First-principles data

clean monoclinic HfO2(001) surface, surface Hf atom (bonded to 6 O, and to O of the adsorbate; 1.1 Å below the adsorbate-free surface's top heavy atom) beside intact adsorbed N2O, coverage 0.95 × 10¹⁴ cm⁻² / PBEsol ΔSCF on r2SCAN+rVV10 geometries (remark: its lab check passed, but had no case like this; the surface is metastable, as it has a lower form; less sure for a transition metal in a compound) / Hf 4f7/2 binding energy shift relative to the substrate peak 0.17 eV